Simulation summary

Formula & Case & Theory & Remark & Result \\
\hline
Ge(111) with one F on each top Ge atom & etch step (*Ge)2GeF2 + Cl2(g) → (*Ge)GeClF2 + *GeCl (Cl2 breaking the Ge-Ge back bond; once the site has reacted with 1 F2), surface unit cell of 1.25 nm² & ωB97M-V//r2SCAN+rVV10 & r2SCAN+rVV10 missed its lab check on barriers; a lower path may exist; an adsorbed atom starts beneath the surface; its electronic state is in doubt & Ea from the adsorbed state 1.45 eV; transition-state energy relative to the separated reactants 1.22 eV; overall energy barrier (largest energy rise from any state to any later state) 1.45 eV \\
otherwise clean AlAs(110) & reaction H2(g) + Cl* → H* + HCl(g) (exchange with a surface group; the molecule's H atom bonds to the surface group's Cl atom, and the rest of the molecule stays on the surface) at a surface Al atom, a neighbouring As bears H, 1.36 nm² cell & rev-vdW-DF2//r2SCAN+rVV10 & not checked against measurements; the products lie above the transition state; the saddle covers only part of the step & Ea from the adsorbed state 0.74 eV; transition-state energy relative to the separated reactants 0.64 eV; overall energy barrier including desorption (largest rise from any state to a later one) 1.62 eV \\